First-principles data

[PBEsol ΔSCF on r²SCAN geometries] α-quartz silicon dioxide, pair made of an As-on-Si substitution and a C-on-Si substitution (As_{Si}–C_{Si}), charge +1, atom: O with 1 As at 1.62 Å, 1.6 Å from the defect (remark: such values missed their lab check): O 1s core-electron binding energy shift (ΔCEBE) relative to the pristine lattice = -0.60 eV
[RPBE] ruthenium metal, diffusion of Ru-site Ta via Ru vacancies, path: the lowest for long-range travel: barrier height for migration = 2.22 eV